Computed values

compound, symmetry, case, method, remark, result
Zr6NiSe2, P-62m, -, SevenNet-l3i5 (machine-learned potential), -, lowest optical phonon at the zone centre (negative if imaginary) 79.47 cm⁻¹
ScNbO4, Cmmm, -0.8% uniaxial strain along [100], PBEsol, -, lowest optical phonon at the zone centre (negative if imaginary) -125.3 cm⁻¹; mean electronic relative permittivity 5.819; long-wavelength refractive index (mean over directions) 2.412
C14H9I, Pnma, at 6 GPa, HSE06+D3(BJ), doubtful: the cell isn't fully relaxed, lowest optical phonon at the zone centre (negative if imaginary) 22.86 cm⁻¹
C20H8S2, P21/c, at 3 GPa, PET-OMAD-S+D3(BJ) (machine-learned potential), doubtful: it relaxed to a cell whose proportions differ from the given one's by over 8%, lowest optical phonon at the zone centre (negative if imaginary) 58.30 cm⁻¹
HgBr2, Cmc21, -, optB88-vdW, doubtful: it relaxed to a cell whose proportions differ from the given one's by over 8%, lowest optical phonon at the zone centre (negative if imaginary) 14.35 cm⁻¹
Ga2Al2PSb3, C2, -, PBEsol, -, lowest optical phonon at the zone centre (negative if imaginary) 62.41 cm⁻¹
Ba2HgMoO6, Fm-3m, -, LDA, -, lowest optical phonon at the zone centre (negative if imaginary) -145.9 cm⁻¹; onset of strong absorption (10 per μm) 3.318 eV; reflectance at 589 nm 23.77 %; refractive index at 589 nm 2.893; extinction coefficient at 589 nm 0.156; refractive index at 193 nm 2.106
NiAl2S4, C2/m, -, PET-OMat-S (machine-learned potential), not the ground state, lowest optical phonon at the zone centre (negative if imaginary) 108.9 cm⁻¹
Mg2Be3Se4Te, Imm2, -, MACE-MPA-0 (machine-learned potential), -, lowest optical phonon at the zone centre (negative if imaginary) 47.33 cm⁻¹
Hg2Zn2STe3, R3m, -, PET-OMAD-S (machine-learned potential), -, lowest optical phonon at the zone centre (negative if imaginary) 17.98 cm⁻¹
FePd6Au, P4/mmm, -, MACE-MPA-0 (machine-learned potential), -, lowest optical phonon at the zone centre (negative if imaginary) 87.20 cm⁻¹
Hf3CoBi, P21/m, -, PET-OMat-S (machine-learned potential), -, lowest optical phonon at the zone centre (negative if imaginary) 48.52 cm⁻¹
FePt2Co, Pmmm, -, HSE06, -, lowest optical phonon at the zone centre (negative if imaginary) 66.62 cm⁻¹
C22H24Te4, P-1, -, SevenNet-l3i5+D3(BJ) (machine-learned potential), -, lowest optical phonon at the zone centre (negative if imaginary) 16.70 cm⁻¹
Ti7Cr6, R-3m, -, SevenNet-l3i5 (machine-learned potential), -, lowest optical phonon at the zone centre (negative if imaginary) 75.89 cm⁻¹
Fe6PtPd, Fm-3m, -, MACE-MPA-0 (machine-learned potential), -, lowest optical phonon at the zone centre (negative if imaginary) 82.95 cm⁻¹